* amorphous SiO2 with 4.1 OH per nm², (cyclopentadienyl)tris(dimethylamido)hafnium adsorbed on a full inhibitor layer of butyltrihydroxysilane (bound by Si(nBu)(OH)3 + H* → SiC4H11O2* + H2O; 2.8 per nm²), less one molecule per cell,, 1.45 nm² cell: transition-state theory on optB88-vdW//r²SCAN+rVV10 (remark: not checked against measurements; a better pose may have been missed; one patch of a glass that a learned potential made; the slab has a lower form; with estimated vibrations) k<sub>B</sub> T² d ln k<sub>des</sub>/dT for molecular desorption at 250 °C 1.09 eV, log10 of the rate constant for non-dissociative desorption in s⁻¹ at 150 °C 6.1, log10 of the rate constant for non-dissociative desorption in s⁻¹ at 250 °C 8.6, log10 of the rate constant for non-dissociative desorption in s⁻¹ at 350 °C 10.3
* amorphous Si3N4 with 4.3 NH2 and 4.3 NH per nm², bis(cyclopentadienyl)dimethylhafnium adsorbed on a full inhibitor layer of butanal (bound by butanal → C4H8O*; 0.9 per nm²), 1.16 nm² cell: transition-state theory on rev-vdW-DF2//r²SCAN+rVV10 (remark: not checked against measurements; one patch of a glass that a learned potential made; the slab has a lower form; with estimated vibrations) k<sub>B</sub> T² d ln k<sub>des</sub>/dT for molecular desorption at 250 °C 0.66 eV, log10 of the rate constant for non-dissociative desorption in s⁻¹ at 150 °C 10.0, log10 of the rate constant for non-dissociative desorption in s⁻¹ at 250 °C 11.5, log10 of the rate constant for non-dissociative desorption in s⁻¹ at 350 °C 12.5
* clean (111) surface of platinum, MoCl5 adsorbed on a full inhibitor layer of trimethoxy(propyl)silane (bound by Si(nPr)(OMe)3 → SiC6H15O3* + ½ H2; 1.8 per nm²), 1.67 nm² supercell: transition-state theory on optB88-vdW//r²SCAN+rVV10 (remark: not checked against measurements; it binds more strongly between the inhibitors; the adsorbed precursor is ionized, so this holds only at about one per cell; with estimated vibrations) k<sub>B</sub> T² d ln k<sub>des</sub>/dT for molecular desorption at 400 °C 1.20 eV, log10 of the rate constant for non-dissociative desorption in s⁻¹ at 250 °C 5.2, log10 of the rate constant for non-dissociative desorption in s⁻¹ at 400 °C 7.8, log10 of the rate constant for non-dissociative desorption in s⁻¹ at 550 °C 9.5
* clean (110) surface of tungsten, bis(cyclopentadienyl)dimethylhafnium adsorbed on a full inhibitor layer of (dimethylamino)trimethylsilane (bound by SiMe3(NMe2) → SiC5H14N* + ½ H2; 2.0 per nm²), 1.48 nm² supercell: transition-state theory on optB88-vdW//r²SCAN+rVV10 (remark: not checked against measurements; with estimated vibrations) k<sub>B</sub> T² d ln k<sub>des</sub>/dT for molecular desorption at 250 °C 0.70 eV, log10 of the rate constant for non-dissociative desorption in s⁻¹ at 150 °C 9.4, log10 of the rate constant for non-dissociative desorption in s⁻¹ at 250 °C 11.0, log10 of the rate constant for non-dissociative desorption in s⁻¹ at 350 °C 12.1
* amorphous HfO2 with 6.7 OH per nm², HfCl4 adsorbed on a full inhibitor layer of butanethiol (bound by BuSH + OH* → C4H9S* + H2O; 3.3 per nm²), 1.19 nm² cell: transition-state theory on HSE06-D3(BJ)//r²SCAN+rVV10 (remark: not checked against measurements; one patch of a glass that a learned potential made; with estimated vibrations) k<sub>B</sub> T² d ln k<sub>des</sub>/dT for molecular desorption at 250 °C 1.66 eV, log10 of the rate constant for non-dissociative desorption in s⁻¹ at 150 °C -1.6, log10 of the rate constant for non-dissociative desorption in s⁻¹ at 250 °C 2.2, log10 of the rate constant for non-dissociative desorption in s⁻¹ at 350 °C 4.7
* bare Ru(0001), (1-ethyl-1,4-cyclohexadiene)(ethylbenzene)ruthenium adsorbed on a full inhibitor layer of butylphosphonic acid (bound by BuPO3H2 → PC4H10O3* + ½ H2; 5.7 per nm²), 1.57 nm² cell: transition-state theory on optB88-vdW//r²SCAN+rVV10 (remark: not checked against measurements; crowded by its periodic images; the reference layer relaxed to a lower form; with estimated vibrations) k<sub>B</sub> T² d ln k<sub>des</sub>/dT for molecular desorption at 250 °C 0.92 eV, log10 of the rate constant for non-dissociative desorption in s⁻¹ at 150 °C 8.1, log10 of the rate constant for non-dissociative desorption in s⁻¹ at 250 °C 10.2, log10 of the rate constant for non-dissociative desorption in s⁻¹ at 350 °C 11.6
* clean (0001) surface of cobalt, tetrakis(dimethylamido)zirconium adsorbed, 0.84 nm² supercell: transition-state theory on optB88-vdW//r²SCAN+rVV10 (remark: not checked against measurements; crowded by its periodic images) k<sub>B</sub> T² d ln k<sub>des</sub>/dT for molecular desorption at 250 °C 2.51 eV, log10 of the rate constant for non-dissociative desorption in s⁻¹ at 150 °C -6.9, log10 of the rate constant for non-dissociative desorption in s⁻¹ at 250 °C -1.2, log10 of the rate constant for non-dissociative desorption in s⁻¹ at 350 °C 2.7, log10 of the rate constant for non-dissociative desorption in s⁻¹ at 450 °C 5.4
* clean (111) surface of copper, RuO4 adsorbed on a full inhibitor layer of diethyl sulfide (bound by Et2S → C4H9S* + ½ H2; 2.7 per nm²), less one molecule per cell,, 1.48 nm² supercell: transition-state theory on optB88-vdW//r²SCAN+rVV10 (remark: not checked against measurements; with estimated vibrations) k<sub>B</sub> T² d ln k<sub>des</sub>/dT for molecular desorption at 250 °C 3.10 eV, log10 of the rate constant for non-dissociative desorption in s⁻¹ at 150 °C -19.9, log10 of the rate constant for non-dissociative desorption in s⁻¹ at 250 °C -12.9, log10 of the rate constant for non-dissociative desorption in s⁻¹ at 350 °C -8.1
* amorphous Al<sub>2</sub>O<sub>3</sub> with 7.2 OH per 100 Å² of surface, GaCl3 adsorbed on a full inhibitor layer of (dimethylamino)trimethylsilane (bound by SiMe3(NMe2) + H* → SiC3H9* + C2H7N; 2.7 per nm²), 1.11 nm² supercell: transition-state theory on ωB97M-V//r²SCAN+rVV10 (remark: not checked against measurements; one patch of a glass that a learned potential made; the slab has a lower form; with estimated vibrations) k<sub>B</sub> T² d ln k<sub>des</sub>/dT for molecular desorption at 250 °C 1.47 eV, log10 of the rate constant for non-dissociative desorption in s⁻¹ at 150 °C 0.5, log10 of the rate constant for non-dissociative desorption in s⁻¹ at 250 °C 3.9, log10 of the rate constant for non-dissociative desorption in s⁻¹ at 350 °C 6.1
* clean TiSi<sub>2</sub>(001) with the C54 structure, MoO2Cl2 adsorbed on a full inhibitor layer of butanal (bound by butanal → C4H7O* + H*; 3.8 per nm²), 1.57 nm² supercell: transition-state theory on optB88-vdW//r²SCAN+rVV10 (remark: not checked against measurements; other bonds change too; the reference layer relaxed to a lower form; the slab has a lower form; with estimated vibrations) k<sub>B</sub> T² d ln k<sub>des</sub>/dT for molecular desorption at 400 °C 1.80 eV, log10 of the rate constant for non-dissociative desorption in s⁻¹ at 250 °C 0.5, log10 of the rate constant for non-dissociative desorption in s⁻¹ at 400 °C 4.4, log10 of the rate constant for non-dissociative desorption in s⁻¹ at 550 °C 6.8
* clean (110) surface of molybdenum, NH3 adsorbed, 1.12 nm² supercell: transition-state theory on rev-vdW-DF2//r²SCAN+rVV10 (remark: this method missed its lab check on desorption) k<sub>B</sub> T² d ln k<sub>des</sub>/dT for molecular desorption at 250 °C 1.00 eV, log10 of the rate constant for non-dissociative desorption in s⁻¹ at 150 °C 3.3, log10 of the rate constant for non-dissociative desorption in s⁻¹ at 250 °C 5.6, log10 of the rate constant for non-dissociative desorption in s⁻¹ at 350 °C 7.1, log10 of the rate constant for non-dissociative desorption in s⁻¹ at 450 °C 8.2
* amorphous MoO3 with 4.1 OH per nm² (a model of molybdenum's native oxide), HfCl4 adsorbed on a full inhibitor layer of (dimethylamino)trimethylsilane (bound by SiMe3(NMe2) + H* → SiC3H9* + C2H7N; 2.7 per nm²), 1.46 nm² cell: transition-state theory on rev-vdW-DF2//r²SCAN+rVV10 (remark: not checked against measurements; one patch of a glass that a learned potential made; with estimated vibrations) k<sub>B</sub> T² d ln k<sub>des</sub>/dT for molecular desorption at 250 °C 0.76 eV, log10 of the rate constant for non-dissociative desorption in s⁻¹ at 150 °C 8.8, log10 of the rate constant for non-dissociative desorption in s⁻¹ at 250 °C 10.5, log10 of the rate constant for non-dissociative desorption in s⁻¹ at 350 °C 11.7
* AlN(0001) slab in which three of every four top aluminum atoms carry NH<sub>2</sub> and the fourth carries NH<sub>3</sub>, (1-ethyl-1,4-cyclohexadiene)(ethylbenzene)ruthenium adsorbed, 1.00 nm² supercell: transition-state theory on optB88-vdW//r²SCAN+rVV10 (remark: not checked against measurements; crowded by its periodic images; the polar slab has an unscreened field) k<sub>B</sub> T² d ln k<sub>des</sub>/dT for molecular desorption at 250 °C 1.07 eV, log10 of the rate constant for non-dissociative desorption in s⁻¹ at 150 °C 5.5, log10 of the rate constant for non-dissociative desorption in s⁻¹ at 250 °C 7.9, log10 of the rate constant for non-dissociative desorption in s⁻¹ at 350 °C 9.6, log10 of the rate constant for non-dissociative desorption in s⁻¹ at 450 °C 10.7
* amorphous TiO2 with 4.1 OH per nm², Mo(CO)6 adsorbed, 1.46 nm² cell: transition-state theory on HSE06-D3(BJ)//r²SCAN+rVV10 (remark: not checked against measurements; one patch of a glass that a learned potential made) k<sub>B</sub> T² d ln k<sub>des</sub>/dT for molecular desorption at 250 °C 0.82 eV, log10 of the rate constant for non-dissociative desorption in s⁻¹ at 150 °C 7.1, log10 of the rate constant for non-dissociative desorption in s⁻¹ at 250 °C 9.0, log10 of the rate constant for non-dissociative desorption in s⁻¹ at 350 °C 10.2, log10 of the rate constant for non-dissociative desorption in s⁻¹ at 450 °C 11.1
* hydroxylated monoclinic ZrO<sub>2</sub>(-111) facet bearing 4.5 bridging OH groups per square nanometer, H2O adsorbed on a full inhibitor layer of butanal (bound by butanal + H* → C4H9O*; 3.0 per nm²), 1.33 nm² supercell: transition-state theory on optB88-vdW//r²SCAN+rVV10 (remark: r2SCAN+rVV10 missed its lab check on layers' densities and losses) k<sub>B</sub> T² d ln k<sub>des</sub>/dT for molecular desorption at 250 °C 1.14 eV, log10 of the rate constant for non-dissociative desorption in s⁻¹ at 150 °C 3.3, log10 of the rate constant for non-dissociative desorption in s⁻¹ at 250 °C 5.9, log10 of the rate constant for non-dissociative desorption in s⁻¹ at 350 °C 7.6, log10 of the rate constant for non-dissociative desorption in s⁻¹ at 450 °C 8.9